Calculated properties

When GeSi2 [I-4m2] (-1% uniaxial strain along [001]) is calculated with Tersoff (force field), the lowest optical phonon at the zone centre (negative if imaginary) is 149.1 cm⁻¹.
We ran PET-OMat-S+D3(BJ) (machine-learned potential) on ScSbSe2Te [R3m] and found that its lowest optical phonon at the zone centre (negative if imaginary) is 48.54 cm⁻¹.
When InAlAsSb [R3m] (on the lattice of GaAlAsSb) is calculated with PET-OMAD-S (machine-learned potential), the lowest optical phonon at the zone centre (negative if imaginary) is 28.27 cm⁻¹.
We ran PET-MAD-S 1.6 (machine-learned potential) on NbPdGe [P4/nmm] and found that its lowest optical phonon at the zone centre (negative if imaginary) is 88.33 cm⁻¹.